Compound, Symmetry, Theory, Mean atomic volume [Å³ per atom]
Rb2PdTe2, Immm, DFT-r2SCAN, 35.6